Formula  Case  Functional  Dipole moment [D]
gaseous PbO  name: lead monoxide  ωB97M-V without VV10//ωB97X-D3(BJ)  4.97